| Compound | Symmetry | Method | Result |
|---|---|---|---|
| Sr3SF3 | R-3 | DFT-r2SCAN | mean phonon frequency (Sr) 127 cm-1; mean phonon frequency (S) 211 cm-1; mean phonon frequency (F) 223 cm-1 |
| fergusonite NbHoO4 | - | DFT-r2SCAN | mean phonon frequency (Ho) 136 cm-1; mean phonon frequency (Nb) 266 cm-1; mean phonon frequency (O) 447 cm-1 |
| CaFeTiP3O12 | R3c | r²SCAN+U | mean phonon frequency (Ca) 194 cm-1; mean phonon frequency (Fe) 261 cm-1; mean phonon frequency (Ti) 328 cm-1; mean phonon frequency (P) 646 cm-1; mean phonon frequency (O) 502 cm-1 |
| Cu2NiSnO4 (copper nickel tin oxide) | P2/m | r²SCAN+U | mean phonon frequency (Cu) 160 cm-1; mean phonon frequency (Ni) 226 cm-1; mean phonon frequency (Sn) 210 cm-1; mean phonon frequency (O) 479 cm-1 |